{"formula": "C₈H₁₇NSSi", "sg": "P1̄", "xc": "r2SCAN+rVV10", "n(C 2p) per atom summed over filled states": 3.2, "occupied C 2p band center relative to the valence band maximum [eV]": -4.78, "n(S 3p) per atom summed over filled states": 4.4, "occupied S 3p band center relative to the valence band maximum [eV]": -1.31}